Computed values

Task: estimate the r2SCAN+rVV10 result for the (041) face of orthorhombic TaPtTe$_5$ (Cmcm) (top layer Te, then Te (out of PtTe$_2$), Ta, Te and Te).
Answer: WF 5.0 eV

Q: What does r²SCAN give for the (001) face of tetragonal LaPd$_2$SbP (P4/nmm) (top layer 2 Pd, then Sb)?
A: The WF is 4.4 eV.

Task: estimate the r²SCAN result for the (111) face of Heusler Pd$_2$MnAl (top layer a half layer of Pd, then Al).
Answer: WF 4.5 eV

Q: What does r²SCAN give for the (11$\bar{1}$) face of monoclinic FeHC$_5$O$_4$ (C2/m) (top layer O, then FeHC)?
A: The WF is 5.4 eV.

Q: What does r²SCAN give for the (101) face of tetragonal La$_2$BiO$_2$ (I4/mmm) (top layer a half layer of Bi, then O)?
A: The WF is 3.6 eV.

Task: estimate the r²SCAN result for the (100) face of tetragonal Mn$_2$FeB$_2$ (P4/mbm) (top layer Fe, then B).
Answer: WF 4.0 eV

Q: What does r²SCAN give for the (001) face of S-phase MgCuAl$_2$ (top layer MgCu, then Al)?
A: The WF is 3.7 eV.

Task: estimate the r²SCAN result for the (010) face of orthorhombic triiron boride (top layer Fe, then FeB).
Answer: WF 3.7 eV

Q: What does r²SCAN give for the (10$\bar{1}$1) face of hexagonal Ta$_5$Al$_3$C (P6$_3$/mcm) (top layer Ta$_2$C, then TaAl)?
A: The WF is 4.1 eV.

Task: estimate the r²SCAN result for the (111) face of cubic V$_6$GeSb (Pm$\bar{3}$) (top layer a half layer of Ge, then 3 V).
Answer: WF 4.0 eV

Q: What does r²SCAN give for the (110) surface of LaSn2 (Cmmm) (ending in Sn over Sn and La)?
A: The WF is 4.2 eV.

Task: estimate the r²SCAN result for the (0001) face of hexagonal LiErGe (P$\bar{6}$2m) (top layer Li$_3$Ge$_2$, then Er$_3$Ge).
Answer: WF 3.7 eV

Q: What does r²SCAN give for the (001) face of tetragonal ordered Ta$_{0.5}$Nb$_{2.5}$Sb (P$\bar{4}$m2) (top layer Nb$_2$Sb, then Ta)?
A: The WF is 3.9 eV.

Q: What does r²SCAN give for the (01$\bar{1}$2) face of rhombohedral ordered Zr$_{0.75}$Ti$_{0.25}$Zn$_2$ (R3m) (top layer 6 Zn, then ZrTi)?
A: The WF is 4.6 eV.

Task: estimate the r²SCAN result for the (110) face of orthorhombic CaZn (Cmcm) (top layer Ca, then Zn).
Answer: WF 2.5 eV

Task: estimate the r²SCAN result for the (010) face of orthorhombic TbVB$_4$ (Pbam) (top layer 2 B, then Tb).
Answer: WF 4.1 eV